{"compound": "Sn8Ge2S9Se", "space_group": "P1, #1", "system": "neutral antisite S on the Sn sublattice (site 5 of 8), supercell of 40 atoms", "method": "HSE06", "remark": "doubtful: the k-points may have missed a band edge, or a crossing of bands", "calculated energy separation between the highest filled and lowest empty states [eV]": 0.030}
{"compound": "Li9BiSb2", "space_group": "Immm, #71", "method": "HSE06", "a-axis length [Å]": 4.648, "length of lattice vector b [Å]": 6.553, "cell length c [Å]": 13.94, "density [g/cc]": 4.029, "nearest-neighbor distance averaged over all atoms [Å]": 2.827, "min. internuclear distance [Å]": 2.821}
{"compound": "HfNbMn2", "space_group": "Fm-3m, #225", "system": "(110) surface, 4.3 Å thick film", "method": "PBEsol", "DOS within ~0.2 eV of EF [states/eV per atom]": 1.219, "spin polarization ratio near the Fermi energy [%]": -27.28, "highest spin magnetic moment among all atomic sites [μ_B]": 1.821}
{"compound": "cuprite (Cu2O)", "system": "Sb substituting for Cu, 1 of 16 replaced", "method": "HLE17", "highest spin magnetic moment among all atomic sites [μ_B]": 0.473}
{"compound": "CuMoO4-III", "method": "mBEEF", "remark": "not the ground state", "highest spin magnetic moment among all atomic sites [μ_B]": 0.688}
{"compound": "V12GeAs3", "space_group": "Fm-3, #202", "method": "PET-OMat-S (machine-learned potential)", "mean atomic volume [Å³/atom]": 13}
{"compound": "YNi4Ga2Al", "space_group": "R-3m, #166", "method": "HISS", "calculated bandgap energy [eV]": 0.0}
{"compound": "CsTaP2O8", "space_group": "C2/m, #12", "system": "Ge substituting for P, 1 of 6 replaced", "method": "DD-RSH-CAM", "remark": "doubtful", "calculated maximum gap around the Fermi energy [eV]": 6.125}
{"compound": "LiTlSSe", "space_group": "I212121, #24", "system": "neutral antisite S on the Se sublattice, 32-atom cell, μi = μi(pure element)", "method": "PBEsol+D3(BJ)", "remark": "doubtful: it includes the strain energy of another functional's geometry", "defect formation enthalpy ΔHf [eV]": -0.3}
{"compound": "Ti2ZnGe3", "space_group": "Amm2, #38", "system": "(010) surface, 9.1 Å thick film", "method": "PBEsol", "DOS within ~0.2 eV of EF [states/eV per atom]": 0.809}
{"compound": "MgNi2O4", "space_group": "Cmcm", "system": "Sn substituting for Ni, 1 in 12", "method": "r2SCAN", "ΔE_sub [eV]": -1.8}
{"compound": "Y2Sc2In2O", "space_group": "I4/mmm, #139", "method": "r2SCAN", "remark": "doubtful: the average over energy may be far from the value at the Fermi level itself, and can even change the other way", "DOS within ~0.4 eV of EF [states/eV per atom]": 0.508}
{"compound": "Sr4Ca4Si3Ge", "space_group": "I4mm, #107", "method": "r2SCAN", "mean atomic volume [Å³/atom]": 31}
{"compound": "BaYIn2", "space_group": "P4/mmm, #123", "system": "(110) surface, 13.8 Å thick film", "method": "GAM", "remark": "doubtful: it includes the strain energy of another functional's geometry", "surface energy σ [J/m2]": 0.7}
{"compound": "WMo2C3", "space_group": "P-62m, #189", "system": "N substituting for C, 1 of 18 replaced", "method": "r2SCAN", "a-axis length [Å]": 5.038, "cell length c [Å]": 2.823, "average of the 6 shortest interatomic distances from the doping site [Å]": 2.196, "volume change per atom [%]": -0.222}
{"compound": "Ti9Ta2Pd16", "space_group": "Cm, #8", "system": "small pair separation", "method": "r2SCAN+SOC", "DOS within ~0.4 eV of EF [states/eV per atom]": 0.716}